Simulation summary

| formula | space group | system | theory | result |
|---|---|---|---|---|
| CoAgCu2 | Pmm2 | Li atom occupying an Ag lattice site, dopant: Li, 25% | GGA-PBEsol | lattice constant a 2.495 Å; lattice constant b 4.225 Å; lattice constant c 4.637 Å; mean distance from the doped site to its 12 nearest neighbours 2.571 Å; change in volume per atom -2.872 % |
| LaHg2 | P6/mmm | Ca atom occupying a La lattice site, (0001)-oriented, in-plane biaxial strain of -3%, 1 of 12 sites doped | GGA-PBE | lattice constant a 4.933 Å; lattice constant c 3.785 Å; mean distance from the doped site to its 14 nearest neighbours 3.484 Å; change in volume per atom 0.084 % |